{"formula": "BaMgPH", "sg": "P63mc", "case": "-1% biaxial strain in the (0001) plane", "xc": "PBEsol+D3(BJ)+SOC", "volume [Å³/atom]": 21}
{"formula": "orthorhombic WTi2Si6", "sg": "C222", "xc": "WC", "ΔE_f [eV atom⁻¹]": -0.6}
{"formula": "ScIrPtSn", "sg": "I-4m2", "xc": "r²SCAN", "theoretical density [g/cm3]": 13.53, "mean nearest-neighbour (NN) spacing [angstrom]": 2.846, "a-axis length [angstrom]": 4.189, "c-axis length [angstrom]": 7.705, "mean bond length between the Ir site and its 12 nearest neighbours [angstrom]": 2.885}
{"formula": "rock-salt GaN", "sg": "Fm-3m", "case": "+2% uniaxial strain along [001], other dimensions held", "xc": "HSE06", "calculated min. direct gap [eV]": 3.699, "experiment": "unstrained GaN (P63mc): band gap 3.39 eV (bulk)"}
{"formula": "MoWAl4", "sg": "Cmmm", "xc": "HSE06", "ΔE_f [eV atom⁻¹]": 0.0}
{"formula": "tetragonal AlScN2", "sg": "P4/mmm", "case": "+1.6% biaxial strain in (001), no Poisson relaxation", "xc": "PBEsol", "lowest zone-centre optic mode frequency (negative when imaginary) [cm-1]": 124.7}
{"formula": "B2 AlPd", "case": "+2.25% [110]/[001] shear strain", "xc": "r²SCAN", "electronic density of states near the Fermi level (within about 0.2 eV) [states/eV per atom]": 0.298, "mean magnitude of the group velocity on the Fermi surface [10⁵ m/s]": 10.99, "E_strain [meV/atom]": 2.132, "shear component of the stress tensor [GPa]": 2.176}
{"formula": "cubic GaP2", "sg": "Pa-3", "xc": "r²SCAN", "volume [Å³/atom]": 18}
{"formula": "HfS3", "sg": "P21/m", "case": "+3% uniaxial strain along [100]", "xc": "LDA", "E_strain [meV/atom]": 5.392, "stress along the uniaxial loading direction (positive for tension) [GPa]": 3.212}
{"formula": "tetragonal CoTi2", "sg": "I4/mmm", "xc": "HSE06", "electronic density of states near the Fermi level (within about 0.2 eV) [states/eV per atom]": 0.550, "spin polarisation near the Fermi level [%]": 13.96, "highest spin moment of any atom [μ_B]": 1.659}
{"formula": "monoclinic Li2SrGeS2Se2", "sg": "C2", "case": "+2% biaxial strain in (001), no Poisson relaxation", "xc": "MS0", "E_strain [meV/atom]": 5.265, "mean biaxial stress (tension positive) [GPa]": 1.942}
{"formula": "GaMoO4F", "sg": "P4/nmm", "case": "at 8 GPa", "xc": "GW (G0W0 from HSE06)", "calculated band gap E_g [eV]": 6.0}
{"formula": "cubic In4ZnMgO8", "sg": "F-43m", "case": "-2.25% uniaxial strain parallel to [111]", "xc": "HSE06", "calculated band gap E_g [eV]": 3.2}
{"formula": "stannite ZnCu2GeTe4", "xc": "TPSS", "calculated band gap E_g [eV]": 0.0}
{"formula": "cubic HgNiRhCd", "sg": "F-43m", "xc": "r²SCAN", "theoretical density [g/cm3]": 12.51, "mean nearest-neighbour (NN) spacing [angstrom]": 2.735, "a-axis length [angstrom]": 6.316, "mean bond length between the Hg site and its 8 nearest neighbours [angstrom]": 2.735}
{"formula": "tetragonal Au2MgCaSi", "sg": "I-4m2", "xc": "WC", "electronic density of states near the Fermi level (within about 0.2 eV) [states/eV per atom]": 0.515}